1. In3Ga2AlAs6 (space group Pmm2, orthorhombic), neutral point defect V_As (site 2 of 4), 24-atom host supercell, chemical potentials taken from the elemental phases: LDA (remark: doubtful: it includes the strain energy of another functional's geometry) formation energy 2.8 eV
2. Ba6RhSb2 (space group P31m, trigonal), neutral point defect V_Ba (11-fold site), 27-atom host supercell, chemical potentials taken from the elemental phases: MACE-MPA-0 (machine-learned potential) (remark: doubtful: a label or description may not fit the structure that was computed) formation energy 0.8 eV